{"formula": "tetragonal Mn₂Ga₃", "sg": "P4/m", "case": "lead replacing gallium (Pb_Ga) (next to 8 Ga and 4 Mn), 1 in 18", "xc": "HSE06", "density of states N(E) averaged over approximately EF ± 0.4 eV [states/eV per atom]": 0.365, "spin polarization near EF [%]": -28.22, "net spin magnetisation per cell [μB]": 45.25, "highest spin magnetic moment among all atomic sites [μB]": 4.085}